DFT results

| Crystal | Symmetry | Case | Theory | Remark | Result |
|---|---|---|---|---|---|
| zirconium titanium vanadium nitride (ZrTiVN3) | P3m1, No. 156 | - | WC | - | electronic DOS in a window of about ±0.2 eV centered on the Fermi energy 0.491 states/eV per atom |
| niobium platinum selenide (NbPtSe4) | P2/m, No. 10 | at 2 GPa | GFN1-xTB (tight binding) | - | electronic DOS in a window of about ±0.2 eV centered on the Fermi energy 1.069 states/eV per atom |
| TiCoIrAl intermetallic | Pmmm, No. 47 | +2% biaxial strain in the (010) plane, other dimensions held | DFT (PBE) | - | electronic DOS in a window of about ±0.2 eV centered on the Fermi energy 0.537 states/eV per atom; average Fermi velocity 3.666 10⁵ m/s; average of the two in-plane principal stresses (tension taken as positive) 8.432 GPa |
| Zr2CoCu | Pm | -1.5% uniaxial strain along [001] | r2SCAN meta-GGA | - | electronic DOS in a window of about ±0.2 eV centered on the Fermi energy 0.770 states/eV per atom; average Fermi velocity 2.511 10⁵ m/s |
| Be | P63/mmc, No. 194 | -0.8% biaxial strain in the (0001) plane | DFT (PBE) | - | electronic DOS in a window of about ±0.2 eV centered on the Fermi energy 0.066 states/eV per atom |
| calcium lanthanum bismuth oxide (CaLaBi2O6) | Fm-3m, No. 225 | on the lattice of CaLaTi2O6 | r2SCAN meta-GGA | doubtful | electronic DOS in a window of about ±0.2 eV centered on the Fermi energy 0.519 states/eV per atom |
| CsCl-type RuSi | Pm-3m | - | DFT (PBEsol) | doubtful | electronic DOS in a window of about ±0.2 eV centered on the Fermi energy 0.129 states/eV per atom |
| zinc tin nitride (ZnSnN2) | P-6m2, No. 187 | - | PBE+D3(BJ) | - | electronic DOS in a window of about ±0.2 eV centered on the Fermi energy 0.257 states/eV per atom; average Fermi velocity 3.002 10⁵ m/s |
| In | P6/mmm, No. 191 | - | SCAN | - | electronic DOS in a window of about ±0.2 eV centered on the Fermi energy 0.454 states/eV per atom |
| chromium molybdenum nitride (CrMoN2) | Pmm2, No. 25 | -0.5% biaxial strain in the (001) plane | r2SCAN meta-GGA | - | electronic DOS in a window of about ±0.2 eV centered on the Fermi energy 0.598 states/eV per atom; average Fermi velocity 3.630 10⁵ m/s |
| CdI2-type PtSe2 | - | -2.4% uniaxial strain along [1-100] | DFT-LDA | - | electronic DOS in a window of about ±0.2 eV centered on the Fermi energy 0.247 states/eV per atom; E_strain 4.181 meV per atom; applied uniaxial stress (σ > 0 for tension) -2.709 GPa |
| Si2CGe | R3m, No. 160 | - | GFN1-xTB (tight binding) | - | electronic DOS in a window of about ±0.2 eV centered on the Fermi energy 0.121 states/eV per atom |